gas-phase dissociative ionization e⁻ + InMe(iPr) → InMe + iPr⁺ + 2 e⁻ / CCSD(T)//ωB97X-D3(BJ) (remark: not checked against measurements) / thermodynamic threshold energy at 0 K 8.12 eV
amorphous In-Ga oxide (In:Ga = 1:1), random atom, defect-free / LAK ΔSCF on r2SCAN geometries (remark: not checked against measurements; a learned potential made the glass) / O 1s ⟨ΔEb⟩ over 32 sites (zero at the mean O binding energy of the film without defects) 0.05 eV / Eb(O 1s, lowest of 32 sites) − Eb(O 1s, defect-free film mean) -0.89 eV / O 1s BE shift vs. the defect-free film's O mean (highest of 32 sites) 1.07 eV / intersite spread in the chemical shift of the O 1s photoelectron binding energy (1σ, 32 sites) 0.48 eV / mean O 1s binding-energy shift of the 7 sites coordinated by 2 In and 1 Ga, referenced to the mean for O in the defect-free film -0.37 eV / mean O 1s binding-energy shift of the 6 sites coordinated by 2 In and 2 Ga, referenced to the mean for O in the defect-free film 0.42 eV
Al [Fm-3m], interstitial O paired with F sitting off-centre in the Al vacancy, 108-atom host supercell / r2SCAN / F–O distance in the lowest-energy configuration found 2.33 Å
SiH3OC(CH3)(CHC(CH3)(O)) adsorption on Co/Si-terminated CoSi(100) / rev-vdW-DF2 (remark: a lower, chelated state may have been missed) / minimum bond length from adsorbed-species carbon to surface cobalt 2.10 Å / minimum bond length from adsorbed-species oxygen to surface silicon 1.71 Å / minimum bond length from adsorbed-species silicon to surface cobalt 2.27 Å / minimum bond length from adsorbed-species hydrogen to surface cobalt 1.51 Å / longest C-C bond length in the adsorbate 1.50 Å / d_max(C-O) within the adsorbate 1.40 Å
Zr-doped wurtzite GaN with Zr on 6.25% of cation sites and charge-compensating vacancies on 2.08% of cation sites, zero stress, single Ga44Zr3N48 SQS, homogeneous polarization switching via the nonpolar h-BN-like phase / LDA (remark: the same calculation in r2SCAN+rVV10 missed its lab check; real films switch at far lower fields) / Ec (intrinsic, max. path slope, forward) 31.6 MV/cm / ideal coercive field from the steepest point of the switching energy profile, backward 31.6 MV/cm
HfSiO4 [I4_1/amd], complex formed by antisite Si on the Hf sublattice and a vacant O site, charge +2, Cs symmetry, local vibrational mode: the 3rd highest of 5, mostly of atoms other than the defect's Si, in a phonon gap / r2SCAN / mode kinetic energy fraction on O at 1.89 Å from the defect Si atom (higher value of 2 such neighbors) 0.05 / kinetic energy distribution (KED) fraction for the more weakly contributing of 2 O atoms located 1.89 Å from the defect Si 0.04
amorphous indium gallium zinc oxide with an atomic ratio of In:Ga:Zn = 4:2:3, O atom (bonded to 4 In at 2.09 to 2.22 Å), sample 5, generated by quenching, no defect introduced / r2SCAN with semicore states (remark: such values missed their lab check; a learned potential made the glass) / C_Q (e²qQ/h) of ¹⁷O 2.52 MHz
an extra Au atom in amorphous As2Se3, charge +3, Fermi level at mid-gap, mean over cells' lowest sites / HSE06 on r2SCAN geometries (remark: not checked against measurements; a learned potential made the glass; the guest binds to a flaw of the glass in some cells) / E_sol vs. isolated Au atom -0.98 eV
an extra Sb atom in amorphous Al2O3, charge +1, mean over cells / DD-PBE0 on r2SCAN geometries (remark: not checked against measurements; a learned potential made the glass; a lower path may be missing) / energy barrier to migrate 10 Å from the most stable site 4.57 eV
InGaZnO4 with an amorphous structure, O atom (bonded to 3 In and 1 Zn; 3.34 Å from the defect) at an O vacancy (charge 0; the missing O was bonded to 1 In, 1 Ga and 1 Zn; nearest metals Ga at 1.7 Å, Zn at 1.8 Å, In at 2.4 Å, Zn at 3.2 Å and In at 3.4 Å) / r2SCAN (remark: not checked against measurements; a learned potential made the glass; with the core hole its sign may differ) / ΔEB(O 1s, initial state) with respect to the pristine-film O average -0.14 eV / initial-state contribution to the O 1s binding energy shift, referenced to the same atom with no defect present 0.06 eV
anatase TiO2:La,Sb (1 La and 1 Sb at Ti sites, 8-formula-unit cell), minimum-energy configuration among those examined, no residual stress, sp. gr. P1, anatase parent-cell axes (a ≤ b), monodomain at constant strain and 0 K / r2SCAN+rVV10 with PBEsol's Born charges and ε∞ (remark: this method missed its lab check; a very soft mode makes the permittivity uncertain along one axis; the cell is polar, so this may be a frozen ferroelectric's response) / lowest principal value of the static dielectric constant κ 19.2 / intermediate principal static relative permittivity 26.5 / static dielectric constant κ along the highest-permittivity principal axis 86.5
amorphous Si3N4 with 4.3 NH2 and 4.3 NH per nm², bis(ethylbenzene)molybdenum adsorbed on a full inhibitor layer of acetic acid (bound by AcOH + NH2* → C2H3O2* + NH3; 4.3 per nm²), 1.16 nm² cell / rev-vdW-DF2//r2SCAN+rVV10 (remark: not checked against measurements; crowded by its periodic images; one patch of a glass that a learned potential made; the slab has a lower form) / ΔE_ads for the molecularly adsorbed state (negative = stable) -0.83 eV
gas-phase negative ion formation via e⁻ + HCN → CN + H⁻, parent molecule: hydrogen cyanide / ωB97M-V//ωB97X-D3(BJ) (remark: not checked against measurements) / thermodynamic threshold energy at 0 K 4.88 eV
amorphous SiO2 slab with 4.1 Si-bound CH3 groups per nm² of surface, etch step (*O)3Si(CH3) + H2O(g) → (*O)3Si(OH) + CH4(g) (H2O replacing CH3), at the silicon atom originally bound to oxygen at 1.62, 1.64 and 1.67 Å and to carbon at 1.85 Å, with the 1.85 Å bond being cleaved, 1.45 nm² slab model / r2SCAN+rVV10 (remark: one patch of a glass that a learned potential made; one site of one small amorphous model) / ZPE correction to Ea (adsorbed state → TS) -0.09 eV / zero-point energy correction to the TS energy with respect to the isolated reactants -0.03 eV / ΔZPE_ads (before reaction) 0.06 eV
Si-F bond cleavage in Si(SiH3)3-F (cluster model of halogen-etched Si) by aqueous OH⁻, with 3 extra explicit water molecules and 1 M etchant, via an associative route / DLPNO-CCSD(T)/CBS//B3LYP-D4 plus ωB97M-V/SMD solvation (remark: this method missed its lab check; rough, as its top isn't a saddle) / Gibbs free energy barrier at 25 °C (largest rise from the reactants or any preceding minimum) 28.2 kJ/mol / log10 of the per-bond transition state theory rate in s⁻¹ at 25 °C in 1 M etchant 7.9
neutral Sc atom interacting with a neutral Te atom in vacuum, most stable electronic state found, E = 0 for the dissociated atoms / scalar-relativistic ωB97M-V (remark: not checked against measurements) / energy relative to the separated atoms at R = 2 Å 0.241 eV / energy relative to the separated atoms at R = 2.2 Å -2.166 eV
AlIr [Pm-3m], isolated 0.85 nm thick (110) slab, at 300 K, for charge transport in the [1-10] direction in a slab of 4 atomic planes / PBEsol + non-self-consistent spin-orbit coupling on rescaled r2SCAN geometries (remark: not checked against measurements) / ballistic conductance per unit width for a Fermi level shift of -0.2 eV 5.67 G₀/nm / ballistic conductance per unit width for a Fermi level shift of -0.1 eV 5.16 G₀/nm / ballistic conductance per unit width for a Fermi level shift of +0.1 eV 4.46 G₀/nm / ballistic conductance per unit width for a Fermi level shift of +0.2 eV 4.23 G₀/nm
monoclinic HfO2 [P2_1/c], Li substituting for Hf, charge -2, spin 1/2, about C1 symmetry, nucleus: O with 2 Hf at 2.14 to 2.21 Å and 1 Li at 2.18 Å, with the most spin / HSE06 (remark: this charge is never the stable one) / isotropic ¹⁷O hyperfine constant A_iso -41.7 MHz / uniaxial hyperfine constant b of the oxygen-17 nucleus (A∥ = a + 2b) -130 MHz / ¹⁷O nuclear quadrupole coupling e²Qq/h -15.6 MHz / quadrupolar asymmetry parameter ηQ 0.10 / spin-up minus spin-down electron count in the atom's Voronoi cell 0.890 electrons / s-orbital spin population in the atom's PAW sphere 0.012 electrons
Si(100)-2×1 fully covered by Cl-Si-Si-Cl dimers, recoil ejection of SiCl from the surface, outward momentum normal to the surface imparted to the entire SiCl moiety, attached via 3 Si–Si bonds with its Si lying 1.94 Å beneath the topmost atom, 1.18 nm² simulation cell, 0 K / HSE06 on r2SCAN geometries (remark: the same calculation in r2SCAN missed its lab check on differences between elements' cohesive energies) / ΔE for removal of neutral SiCl to infinity (all atoms frozen) 6.27 eV
Ti adatom defect in free-standing monolayer MoTe2 (2H phase) / HSE06 (remark: the same atoms are lower as another defect; the spin is unsure; may be a broken-symmetry spin state; such sites, shapes and spins missed their lab check) / total spin moment, charge state 0 4 μB
bare Mo(110), reaction [C6H5N]H* + AlEt3 → [C6H5N]AlEt2* + C2H6 (AlEt3 = triethylaluminium) at a full inhibitor layer of aniline (bound by aniline → C6H6N* + ½ H2; 2.6 per nm²), 1.54 nm² cell, gas at 10 Pa / transition-state theory on rev-vdW-DF2//r2SCAN+rVV10 (remark: not checked against measurements; with estimated vibrations) / log10 of the net rate per site in s⁻¹ at 150 °C, for this reaction in the absence of competing ones -4.1 / log10 of the net rate per site in s⁻¹ at 250 °C, for this reaction in the absence of competing ones -3.9 / log10 of the net rate per site in s⁻¹ at 350 °C, for this reaction in the absence of competing ones -3.7
Si0.5Ge0.5(100) (2×1) reconstruction with one H on each atom of the dimers, etch step H2O2(g) → H2O (near the surface, with no covalent bond to it) + O (on its neighbour Ge and the site's own Si), with the surface's Ge-Si parted (the first reaction of H2O2 near the Si-Ge dimer bond of (*Ge)2(*GeH)SiH), Si site, starting bonds (Å): H 1.49, Ge 2.38, Ge 2.39, Ge 2.44, cell 1.22 nm² / rev-vdW-DF2//r2SCAN+rVV10 (remark: r2SCAN+rVV10 missed its lab check on barriers; another bond may react more easily; one random arrangement of the alloy) / reaction barrier with respect to the adsorbed reactant 0.51 eV / transition state energy with respect to the separated reactants 0.29 eV / barrier height for the reverse reaction 4.23 eV / highest overall barrier between any state and a later state on the energy profile 0.51 eV
Cu(100), with half a layer of Cl in fourfold hollows (c(2×2)), reaction SiMe3(NMe2) → C5H14NSi* + H* (by C-H scission, on the surface's metal atoms; SiMe3(NMe2) = (dimethylamino)trimethylsilane), 1.01 nm² cell, gas at 10 Pa / transition-state theory on rev-vdW-DF2//r2SCAN+rVV10 (remark: this method missed its lab check on sticking probabilities; assumes that the H is carried off) / log10 of the net rate per site in s⁻¹ at 150 °C, for this reaction in the absence of competing ones -12.5 / log10 of the net rate per site in s⁻¹ at 250 °C, for this reaction in the absence of competing ones -10.4 / log10 of the net rate per site in s⁻¹ at 350 °C, for this reaction in the absence of competing ones -8.9 / log10 of the net rate per site in s⁻¹ at 450 °C, for this reaction in the absence of competing ones -7.9
gaseous HfCp(OMe)⁻, doublet, anion of: (cyclopentadienyl)(methoxo)hafnium / ωB97X-D3(BJ) / zero-point vibrational energy 3.352 eV